Computed values

In–N bond cleavage in [In(OH)3–NH2]⁻ (a cluster model of InN in alkaline solution) by aqueous OH⁻, 3 further explicit waters, etchant at 1 mol/L, hydrolysis; PBE0-D3(BJ)/SMD//B3LYP-D4 (remark: this method missed its lab check; continuum solvation is poor at so high a charge; includes the metal's uptake of water; the metal may hold too few waters); Gibbs energy of the reactant complex relative to the separated reactants (25 °C): -19.0 kJ/mol; Gibbs energy of the transition state relative to the separated reactants (In-N breaks, 25 °C): 0.8 kJ/mol; Gibbs energy of the product complex relative to the separated reactants (25 °C): -16.5 kJ/mol
H3PO4-induced Si–O bond rupture in the HSQ model compound SiH(OH)2–OSiH3 in aqueous media, 3 further explicit waters, etchant at 1 mol/L, associative path; ωB97M-V/SMD//B3LYP-D4 (remark: this method missed its lab check); Gibbs energy of the reactant complex relative to the separated reactants (25 °C): 19.5 kJ/mol; Gibbs energy of the first transition state relative to the separated reactants (Si-O forms, 25 °C): 53.9 kJ/mol; Gibbs energy of the first intermediate relative to the separated reactants (adduct, 25 °C): 48.5 kJ/mol; Gibbs energy of the second transition state relative to the separated reactants (H transfer, 25 °C): 71.2 kJ/mol; Gibbs energy of the second intermediate relative to the separated reactants (adduct, 25 °C): 68.6 kJ/mol; Gibbs energy of the third transition state relative to the separated reactants (Si-O breaks, 25 °C): 68.9 kJ/mol
aqueous cleavage of the Si-O bond of Si(C3H7)(OH)2-OSiH3 (a cluster model of a low-k film or a silane's monolayer) by water (helped by H3PO4), 3 further explicit waters, etchant at 1 mol/L, associative path; ωB97M-V/C-PCM//B3LYP-D4 (remark: this method missed its lab check); Gibbs energy of the reactant complex relative to the separated reactants (25 °C): 34.7 kJ/mol; Gibbs energy of the first transition state relative to the separated reactants (Si-O forms, 25 °C): 88.6 kJ/mol; Gibbs energy of the intermediate relative to the separated reactants (adduct, 25 °C): 82.1 kJ/mol; Gibbs energy of the second transition state relative to the separated reactants (Si-O breaks and 2 H transfers, 25 °C): 93.7 kJ/mol; Gibbs energy of the product complex relative to the separated reactants (25 °C): 56.8 kJ/mol
the aqueous cleavage of the Ge-O bond of GeCl3-OGeH3 (a cluster model of GeO2) by OH⁻, 3 further explicit waters, etchant at 1 mol/L, associative path; ωB97M-V/C-PCM//B3LYP-D4 (remark: this method missed its lab check); Gibbs energy of the reactant complex relative to the separated reactants (25 °C): 45.1 kJ/mol; Gibbs energy of the first transition state relative to the separated reactants (Ge-O forms and H transfer, 25 °C): 40.6 kJ/mol; Gibbs energy of the first intermediate relative to the separated reactants (adduct, 25 °C): -77.6 kJ/mol; Gibbs energy of the second transition state relative to the separated reactants (Ge-O forms, 25 °C): -58.1 kJ/mol; Gibbs energy of the second intermediate relative to the separated reactants (adduct, 25 °C): -71.9 kJ/mol; Gibbs energy of the third transition state relative to the separated reactants (2 H transfers, 25 °C): -42.6 kJ/mol
the aqueous cleavage of the Si-Si bond of Si(NH2)3-SiH3 (a cluster model of silicon-rich nitride) by HF, 3 further explicit waters, etchant at 1 mol/L, associative path; r2SCAN-D4/SMD//B3LYP-D4 (remark: this method missed its lab check); Gibbs energy of the reactant complex relative to the separated reactants (25 °C): -2.0 kJ/mol; Gibbs energy of the first transition state relative to the separated reactants (Si-O forms, 25 °C): 21.1 kJ/mol; Gibbs energy of the first intermediate relative to the separated reactants (adduct, 25 °C): -8.8 kJ/mol; Gibbs energy of the second transition state relative to the separated reactants (2 H transfers, 25 °C): 3.7 kJ/mol; Gibbs energy of the second intermediate relative to the separated reactants (adduct, 25 °C): -13.2 kJ/mol; Gibbs energy of the third transition state relative to the separated reactants (2 H transfers, 25 °C): -11.9 kJ/mol
the aqueous cleavage of the Si-Si bond of Si(OH)3-SiH3 (a cluster model of silicon) by water, no further explicit waters, etchant at 1 mol/L, direct path with no adduct; r2SCAN-D4/SMD//B3LYP-D4 (remark: this method missed its lab check); Gibbs energy of the reactant complex relative to the separated reactants (25 °C): 4.4 kJ/mol; Gibbs energy of the transition state relative to the separated reactants (Si-O forms, Si-Si breaks and H transfer, 25 °C): 145.4 kJ/mol; Gibbs energy of the product complex relative to the separated reactants (25 °C): -96.9 kJ/mol
aqueous cleavage of the Sn-O bond of Sn(OH)3-OZn(OH)(H2O)2 (a cluster model of an oxide of In, Ga, Zn or Sn, such as IGZO or ITO) by OH⁻, 3 further explicit waters, etchant at 1 mol/L, hydrolysis; r2SCAN-D4/SMD//B3LYP-D4 (remark: this method missed its lab check; includes the metal's uptake of water; the metal may hold too few waters; forms with a further bridge, which can be much lower, were left out); Gibbs energy of the reactant complex relative to the separated reactants (25 °C): -137.0 kJ/mol; Gibbs energy of the transition state relative to the separated reactants (Sn-O breaks, 25 °C): -80.9 kJ/mol; Gibbs energy of the product complex relative to the separated reactants (25 °C): -120.9 kJ/mol
F⁻-assisted Si–O hydrolysis step in the aqueous etching of SiO2 (modeled by the Si(OSiH3)2F-OSiH3 cluster), 3 further explicit waters, etchant at 1 mol/L, associative path; ωB97M-V/SMD//B3LYP-D4 (remark: this method missed its lab check); Gibbs energy of the reactant complex relative to the separated reactants (25 °C): 17.7 kJ/mol; Gibbs energy of the first transition state relative to the separated reactants (Si-O forms, 25 °C): 45.9 kJ/mol; Gibbs energy of the first intermediate relative to the separated reactants (adduct, 25 °C): 35.2 kJ/mol; Gibbs energy of the second transition state relative to the separated reactants (2 H transfers, 25 °C): 48.0 kJ/mol; Gibbs energy of the second intermediate relative to the separated reactants (adduct, 25 °C): 34.5 kJ/mol; Gibbs energy of the third transition state relative to the separated reactants (Si-O breaks and H transfer, 25 °C): 45.3 kJ/mol